Simulation summary

compound, space group, system, theory, remark, result
NiSi2, Fm-3m, "randomly placed Cu atoms on Si sites, 12.1 per 100 lattice sites, or 18% of the Si sites, atoms at rest, averaged over directions", PBEsol + Kubo-Greenwood, "over 15% unsure, as the sampled cells differ", ρ_res 44.2 μΩ·cm; specific residual resistivity of the defects ρ_0/c 3.7 μΩ cm per % of sites
copper, "Fm3̄m, No. 225", "ruthenium atoms randomly occupying copper lattice sites, concentration of 12.0 per 100 host sites, no thermal vibrations, isotropic average", r2SCAN + Kubo-Greenwood on PBEsol geometries, -, ρ_res 110 μΩ·cm; specific residual resistivity of the defects ρ_0/c 9.2 μΩ cm per % of sites
Ta, Im-3m, "randomly placed Mg atoms on Ta sites, 3.0 per 100 lattice sites, atoms at rest, averaged over directions", LDA + Kubo-Greenwood on PBEsol geometries, -, ρ_res 16.1 μΩ·cm; specific residual resistivity of the defects ρ_0/c 5.4 μΩ cm per % of sites
zirconium disilicide, "Cmcm, No. 63", "fluorine atoms randomly occupying silicon lattice sites, mean over directions with stationary atoms, defect-to-lattice-site ratio 5.9:100, or 9% of the silicon positions", PBEsol + Kubo-Greenwood, many defects may have changed form on relaxing, ρ_res 214 μΩ·cm; specific residual resistivity of the defects ρ_0/c 36 μΩ cm per % of sites
Al3Sc, Pm-3m, "randomly placed Ge atoms on Al sites, 5.8 per 100 lattice sites, or 8% of the Al sites, atoms at rest, averaged over directions", r2SCAN + Kubo-Greenwood on PBEsol geometries, -, ρ_res 13.4 μΩ·cm; specific residual resistivity of the defects ρ_0/c 2.3 μΩ cm per % of sites
iridium, "Fm3̄m, No. 225", "silver atoms randomly occupying iridium lattice sites, concentration of 2.9 per 100 host sites, no thermal vibrations, isotropic average", r2SCAN + Kubo-Greenwood on PBEsol geometries, -, ρ_res 9.5 μΩ·cm; specific residual resistivity of the defects ρ_0/c 3.3 μΩ cm per % of sites
ruthenium monoaluminide, "Pm3̄m, No. 221", "fluorine atoms randomly occupying ruthenium lattice sites, mean over directions with stationary atoms, defect-to-lattice-site ratio 11.8:100, or 24% of the ruthenium positions", PBEsol + Kubo-Greenwood, the lattice partly rebuilt itself on relaxing, ρ_res 147 μΩ·cm; specific residual resistivity of the defects ρ_0/c 12 μΩ cm per % of sites
Al₂La in amorphous form, -, static configuration from a melt quench, PBEsol + Kubo-Greenwood, the same calculation in r2SCAN missed its lab check on glasses; a learned potential made the glass, electrical resistivity in the T → 0 limit 161 μΩ·cm
Co₃₅Ti₆₅ in amorphous form, -, "MQ model, ferromagnetic initialisation, without lattice vibrations, both spin channels conducting in parallel", PBEsol + Kubo-Greenwood, this method missed its lab check on glasses; spin mixing could raise it; a learned potential made the glass, electrical resistivity in the T → 0 limit 160 μΩ·cm
Ru, P63/mmc, "randomly placed Sb atoms on Ru sites, 3.1 per 100 lattice sites, atoms at rest, averaged over directions", LDA + Kubo-Greenwood on PBEsol geometries, -, ρ_res 26.4 μΩ·cm; specific residual resistivity of the defects ρ_0/c 8.4 μΩ cm per % of sites
copper dialuminide, "I4/mcm, No. 140", "titanium atoms randomly occupying aluminum lattice sites, mean over directions with stationary atoms, defect-to-lattice-site ratio 11.9:100, or 18% of the aluminum positions", r2SCAN + Kubo-Greenwood on PBEsol geometries, -, ρ_res 105 μΩ·cm; specific residual resistivity of the defects ρ_0/c 8.8 μΩ cm per % of sites
tantalum heminitride, "P3̄m1, No. 164", "ruthenium atoms randomly occupying tantalum lattice sites, mean over directions with stationary atoms, defect-to-lattice-site ratio 12.1:100, or 18% of the tantalum positions", PBEsol + Kubo-Greenwood, -, ρ_res 149 μΩ·cm; specific residual resistivity of the defects ρ_0/c 12 μΩ cm per % of sites